{"formula": "In2Ga3AlP6", "sg": "Cm, monoclinic", "xc": "GFN1-xTB (tight binding)", "bulk modulus [GPa]": 71}